Computed values

We ran transition-state theory on r2SCAN+rVV10 on the reaction Zn-O + H2O → Zn-OH + H-O of one molecule with one Zn-O bond in amorphous-phase ZnSnO₃ (one 2.01 Å bond, chosen for its low-lying saddle point, between the attacked Zn (bonded to 4 O) and the leaving O (bonded to 2 Sn and 1 Zn, at 98° and 132° to the bond)) (remark: not checked against measurements; a learned potential made the glass; other bonds change too; may be several orders of magnitude too high; the search is unsure in glasses with a metal; includes a lasting rearrangement of the glass; no tunnelling or back reaction) and found that its log10 of the rate per bond in s⁻¹ (in equilibrium with the gas at 1 bar, 25 °C) is 4.5. We ran r2SCAN on substitutional N on the O site in amorphous Ga-Zn-O (Ga:Zn = 1:2) (E_F at the CBM, chemical potentials referenced to ½N₂ and ½O₂) (remark: a learned potential made the glass; not checked against measurements, and a related check on crystals missed; a single hole may be bound too weakly) and found that its standard deviation over sites of the formation energy (charge 0) is 0.19 eV.